First-principles data

C vacancy near the nitrided SiO₂/4H-SiC interfaces on both polar faces, 0.8 Å into the 4H-SiC from interface 2, the C face, (000-1), of 4H-SiC against nitrided SiO2, at a site bonded to 1 O + 3 Si by HSE06 hybrid DFT (remark: one site in one model; this method missed its lab check) => isotropic Si-29 hyperfine coupling of the atom with the most spin (charge state -1) -452.9 MHz
BAs (F-43m) with O on 3.12% of the As sites (1.1×10²¹ cm⁻³), periodic array of neutral dopants, at the undoped r2SCAN lattice, site symmetry mm2, no spin-orbit coupling by r2SCAN meta-GGA (remark: not checked against measurements; another form is close in energy, and other methods may prefer it) => calculated mean energy of the lowest majority-spin impurity band in the gap (above the valence band edge) 0.21 eV, calculated bottom of the lowest majority-spin impurity band in the gap (above the valence band edge) 0.05 eV, calculated top of the lowest majority-spin impurity band in the gap (above the valence band edge) 0.34 eV, filling of the lowest majority-spin impurity band in the gap 100 %, share on O of the lowest majority-spin impurity band in the gap 6 %, share on O's neighbors of the lowest majority-spin impurity band in the gap 44 %
OsSi in Pm-3m, suspended (111)-oriented film, 1.78 nm in thickness,, conduction along [1-21] at 300 K, 21 layers of atoms, each face ending in silicon by r2SCAN meta-GGA (remark: not checked against measurements) => ballistic conductance per width (Fermi level shifted by -0.2 eV) 12.1 G₀/nm, ballistic conductance per width (Fermi level shifted by -0.1 eV) 11.9 G₀/nm, ballistic conductance per width (Fermi level shifted by +0.1 eV) 9.51 G₀/nm, ballistic conductance per width (Fermi level shifted by +0.2 eV) 8.32 G₀/nm
H at an interstitial site in amorphous In-Sn oxide (In:Sn = 1:1 at. ratio), EF at the CBM, referenced to ½H₂ by HSE06 (relaxed in HSE06) (remark: a learned potential made the glass; not checked against measurements) => standard deviation over sites of the formation energy (charge +1) 0.23 eV, standard deviation over sites of the formation energy (charge -1, counting only the hydride at -1) 0.27 eV